Calculated properties

At the DFT-r2SCAN level, an O atom (bonded to 1 In and 2 Zn; 3.93 Å from the defect) at interstitial H (charge -1; as a hydroxyl; nearest metals Zn at 2.4 Å, Zn at 2.5 Å, In at 2.9 Å, Zn at 3.0 Å and In at 3.1 Å) in amorphous In-Zn-O with In:Zn = 1:2 (remark: such values missed their lab check; a learned potential made the glass; it may ionize in a larger cell; metals trap two of the electrons, and in HSE06 such forms are almost never as stable as charge +1; includes a lasting rearrangement of the glass) shows a ¹⁷O quadrupolar coupling constant C_Q of 4.48 MHz and a η (EFG) of 0.23.